Within rev-vdW-DF2, a cluster of 5 Sb atoms on a MoSe2 monolayer (lowest-energy geometry found, no chemical reaction with the support) (remark: the same calculation in r2SCAN+rVV10 missed its lab check) is found to have an energy gain per atom on clustering of isolated adatoms (positive if clustering is favourable) of 2.11 eV, a detachment energy of one atom to an isolated adatom of 1.57 eV, an energy released per atom on forming the adsorbed cluster from free gas-phase atoms (positive if exothermic) of 2.43 eV and an E_3 + E_2 − EN (adsorbed clusters, N the total number of atoms) of 2.11 eV.
Within PBEsol, Pd_4 on F-terminated TiN(111), F filling every site of the next N layer (lowest-energy geometry found, no chemical reaction with the support) (remark: the same calculation in r2SCAN+rVV10 missed its lab check; rests on an intact structure that is metastable against reacting with the surface; an idealized termination) is found to have an energy gain per atom on clustering of isolated adatoms (positive if clustering is favourable) of 1.02 eV, a formation energy per atom relative to the bulk metal of 2.44 eV, an energy released per atom on forming the adsorbed cluster from free gas-phase atoms (positive if exothermic) of 2.01 eV and an E_2 + E_2 − EN (adsorbed clusters, N the total number of atoms) of 4.75 eV.
Within rev-vdW-DF2, the Sb_3 cluster on a 1T-PtSe2 monolayer (lowest-energy geometry found, no chemical reaction with the support) (remark: the same calculation in r2SCAN+rVV10 missed its lab check; the intact adatom is only metastable) is found to have an energy gain per atom on clustering of isolated adatoms (positive if clustering is favourable) of 1.42 eV and a detachment energy of one atom to an isolated adatom of 2.04 eV.
a 3-atom Co cluster on the bare AlN(10-10) surface (lowest-energy geometry found, no chemical reaction with the support) was studied in PBEsol (remark: the same calculation in r2SCAN+rVV10 missed its lab check), where its energy gain per atom on clustering of isolated adatoms (positive if clustering is favourable) equals 0.81 eV, its detachment energy of one atom to an isolated adatom equals 1.79 eV, its formation energy per atom relative to the bulk metal equals 1.69 eV and its energy released per atom on forming the adsorbed cluster from free gas-phase atoms (positive if exothermic) equals 4.13 eV.
Within rev-vdW-DF2, a 2-atom Nb cluster on the bare, p(2×2)-reconstructed Ge(100) surface with buckled dimers (lowest-energy geometry found, no chemical reaction with the support) (remark: the same calculation in r2SCAN+rVV10 missed its lab check; may include a change of the surface itself; rests on an intact structure that is metastable against reacting with the surface) is found to have an energy gain per atom on clustering of isolated adatoms (positive if clustering is favourable) of -0.14 eV, a detachment energy of one atom to an isolated adatom of -0.28 eV and a formation energy per atom relative to the bulk metal of 1.36 eV.
a 6-atom Mg cluster on the clean TiSi2 (C54) (001) surface (lowest-energy geometry found, no chemical reaction with the support) was studied in r2SCAN+rVV10 (remark: this method missed its lab check; a larger cell may hold a lower, longer shape; rests on an intact structure that is metastable against reacting with the surface; the thin slab distorts; the surface is metastable, as it has a lower form), where its energy gain per atom on clustering of isolated adatoms (positive if clustering is favourable) equals 0.49 eV, its detachment energy of one atom to an isolated adatom equals 0.60 eV, its formation energy per atom relative to the bulk metal equals 0.08 eV, its energy released per atom on forming the adsorbed cluster from free gas-phase atoms (positive if exothermic) equals 1.73 eV, its E_4 + E_2 − EN (adsorbed clusters, N the total number of atoms) equals 0.76 eV and its E_3 + E_3 − EN (adsorbed clusters, N the total number of atoms) equals 0.58 eV.
Within rev-vdW-DF2, a 2-atom Pt cluster on hydroxylated monoclinic HfO2(-111), with 2.3 terminal OH and 2.3 bridging OH per nm² (lowest form found, unreacted with the surface) (remark: the same calculation in r2SCAN+rVV10 missed its lab check; rests on an intact structure that is metastable against reacting with the surface) is found to have an energy gain per atom on clustering of isolated adatoms (positive if clustering is favourable) of -0.38 eV, a detachment energy of one atom to an isolated adatom of -0.77 eV and a formation energy per atom relative to the bulk metal of 2.54 eV.
Within rev-vdW-DF2, a 4-atom manganese cluster supported on β-Si3N4(10-10) bearing 4.5 NH2 and 4.5 NH per square nanometre (lowest-energy geometry found, no chemical reaction with the support) (remark: the same calculation in r2SCAN+rVV10 missed its lab check; may include a change of the surface itself; its magnetic state differs between methods) is found to have an energy gain per atom on clustering of isolated adatoms (positive if clustering is favourable) of 0.94 eV, a detachment energy of one atom to an isolated adatom of 1.61 eV, an energy released per atom on forming the adsorbed cluster from free gas-phase atoms (positive if exothermic) of 1.56 eV and an E_2 + E_2 − EN (adsorbed clusters, N the total number of atoms) of 2.10 eV.
Within r2SCAN+rVV10, a 5-atom Fe cluster on bare GaN(10-10) (lowest form found, unreacted with the surface) (remark: this method missed its lab check; the intact adatom is only metastable) is found to have an energy gain per atom on clustering of isolated adatoms (positive if clustering is favourable) of 0.71 eV.
a 4-atom Re cluster on the bare ZrN(100) surface (lowest-energy geometry found, no chemical reaction with the support) was studied in r2SCAN+rVV10 (remark: this method missed its lab check), where its energy gain per atom on clustering of isolated adatoms (positive if clustering is favourable) equals 1.50 eV, its formation energy per atom relative to the bulk metal equals 2.25 eV, its energy released per atom on forming the adsorbed cluster from free gas-phase atoms (positive if exothermic) equals 5.71 eV and its E_2 + E_2 − EN (adsorbed clusters, N the total number of atoms) equals 2.90 eV.
Within RPBE, supported Sb_3 on the bare CoSi2(111) surface terminated by the Si-Co-Si trilayer (lowest-energy geometry found, no chemical reaction with the support) (remark: the same calculation in r2SCAN+rVV10 missed its lab check) is found to have an energy gain per atom on clustering of isolated adatoms (positive if clustering is favourable) of -0.15 eV, a detachment energy of one atom to an isolated adatom of 0.11 eV and an energy released per atom on forming the adsorbed cluster from free gas-phase atoms (positive if exothermic) of 3.13 eV.
cluster of 6 Mg atoms on Al(111) (lowest-energy geometry found, no chemical reaction with the support) was studied in r2SCAN+rVV10 (remark: this method missed its lab check), where its energy gain per atom on clustering of isolated adatoms (positive if clustering is favourable) equals 0.35 eV, its detachment energy of one atom to an isolated adatom equals 0.46 eV, its formation energy per atom relative to the bulk metal equals 0.23 eV, its energy released per atom on forming the adsorbed cluster from free gas-phase atoms (positive if exothermic) equals 1.58 eV, its E_4 + E_2 − EN (adsorbed clusters, N the total number of atoms) equals 0.62 eV and its E_3 + E_3 − EN (adsorbed clusters, N the total number of atoms) equals 0.59 eV.